Formula	Symmetry	System	Method	Magnetic moment of Ga at the transition state [μB]	Relaxation volume ΔV_rel at the transition state [Å³]	Nearest gallium-aluminum distance at the transition state [angstrom]	Nearest gallium-vanadium distance at the transition state [angstrom]
V2AlC (vanadium aluminium carbide)	P6_3/mmc, no. 194	Ga hopping between interstitial positions	r2SCAN	0	15.4	2.23	2.47